First-principles data

We ran hybrid DFT (HSE06) on an O vacancy near the o-Hf₀.₅Zr₀.₅O₂(100)/a-Al₂O₃ interface (5.9 Å into orthorhombic Hf₀.₅Zr₀.₅O₂ from interface 1, site bonded to 1 Hf + 2 Zr) (remark: one site in one model; shallow levels aren't counted; the defect moves or rebonds away from this site) and found that its stable charge q for E_F at the VBM of orthorhombic Hf₀.₅Zr₀.₅O₂ is 2 e and its lowest-energy charge state with the Fermi level at the conduction-band minimum of orthorhombic Hf₀.₅Zr₀.₅O₂ is -2 e. We ran hybrid DFT (HSE06) on near-interface H interstitial in the o-Hf₀.₅Zr₀.₅O₂(100)/a-SiO₂ stack (amorphous SiO₂ layer, 1.8 Å away from interface 1, bonded to 1 oxygen when the charge is +1 and to 1 silicon when it is -1) (remark: one site in one model; shallow levels aren't counted) and found that its stable charge q for E_F at the VBM of orthorhombic Hf₀.₅Zr₀.₅O₂ is 1 e and its lowest-energy charge state with the Fermi level at the conduction-band minimum of orthorhombic Hf₀.₅Zr₀.₅O₂ is -1 e.